Computed values

transition-state theory on HSE06-D3(BJ)//r²SCAN+rVV10 run on amorphous SiO₂ with 4.1 OH/nm², reaction O-H* + HfCl4 → O-HfCl3* + HCl at a full inhibitor layer of trimethoxy(propyl)silane (bound by Si(nPr)(OMe)3 + H* → SiC5H13O2* + CH4O; 2.8 per nm²), less one molecule per cell,, 1.45 nm² cell, gas at 10 Pa (remark: not checked against measurements; an unconfirmed saddle; one patch of a glass that a learned potential made; the slab has a lower form; with estimated vibrations) finished: Arrhenius activation energy of the reaction from the adsorbed state at 250 °C = 0.42 eV, log10 of the forward rate constant from the adsorbed state (s⁻¹) at 250 °C = 9.1, log kb (base 10, backward reaction, s⁻¹) at 250 °C = 10.1, log10 of the reactive uptake coefficient at 250 °C = 0.0